Calculated properties

We ran transition-state theory on r2SCAN+rVV10 with PBEsol's prefactor on a single Rh adatom at an W-substituted B-type step of Rh(111), with every second edge atom replaced by W (remark: this method missed its lab check on barriers; the slab's magnetism may be an artefact; the added element's arrangement is assumed) and found that its edge-diffusion jump rate per path along the base of the step at 25 °C is 1.7e-06 s⁻¹, its edge-diffusion jump rate per path along the base of the step at 100 °C is 0.0074 s⁻¹, its edge-diffusion jump rate per path along the base of the step at 250 °C is 100 s⁻¹ and its edge-diffusion jump rate per path along the base of the step at 400 °C is 21000 s⁻¹.

When the Ru monomer at an A step (square microfacet) on Ru(0001), with Sn at every third edge site is calculated with transition-state theory on RPBE with PBEsol's prefactor (remark: the same calculation in r2SCAN+rVV10 missed its lab check on barriers; the adatom is metastable, as it's lower once it enters or rearranges the surface; functionals disagree on its spin; the added element's arrangement is assumed), the edge-diffusion jump rate per path along the base of the step at 25 °C is 1.1e-10 s⁻¹, the edge-diffusion jump rate per path along the base of the step at 100 °C is 4.1e-06 s⁻¹, the edge-diffusion jump rate per path along the base of the step at 250 °C is 0.69 s⁻¹ and the edge-diffusion jump rate per path along the base of the step at 400 °C is 540 s⁻¹.

We ran transition-state theory on PBEsol with r2SCAN+rVV10's prefactor on a single W atom adsorbed at a close-packed step of Cu(100) (remark: the same calculation in r2SCAN+rVV10 missed its lab check on barriers; the adatom is metastable, as it's lower once it enters or rearranges the surface; functionals disagree on its spin) and found that its edge-diffusion jump rate per path along the base of the step at 25 °C is 16000 s⁻¹, its edge-diffusion jump rate per path along the base of the step at 100 °C is 710000 s⁻¹, its edge-diffusion jump rate per path along the base of the step at 250 °C is 5.2e+07 s⁻¹ and its edge-diffusion jump rate per path along the base of the step at 400 °C is 5.6e+08 s⁻¹.

We ran transition-state theory on RPBE with r2SCAN+rVV10's prefactor on a single Ir atom adsorbed at a close-packed step of Mo(110) (remark: the same calculation in r2SCAN+rVV10 missed its lab check on barriers) and found that its edge-diffusion jump rate per path along the base of the step at 25 °C is 170 s⁻¹, its edge-diffusion jump rate per path along the base of the step at 100 °C is 18000 s⁻¹, its edge-diffusion jump rate per path along the base of the step at 250 °C is 3.6e+06 s⁻¹ and its edge-diffusion jump rate per path along the base of the step at 400 °C is 6.8e+07 s⁻¹.

We ran transition-state theory on PBEsol on a single Ir adatom at an Ni-substituted B-type step of Ir(111), with every second edge atom replaced by Ni (remark: the same calculation in r2SCAN+rVV10 missed its lab check on barriers; the adatom is metastable, as it's lower once it enters or rearranges the surface; the added element's arrangement is assumed) and found that its edge-diffusion jump rate per path along the base of the step at 25 °C is 0.00056 s⁻¹, its edge-diffusion jump rate per path along the base of the step at 100 °C is 0.70 s⁻¹, its edge-diffusion jump rate per path along the base of the step at 250 °C is 2400 s⁻¹ and its edge-diffusion jump rate per path along the base of the step at 400 °C is 220000 s⁻¹.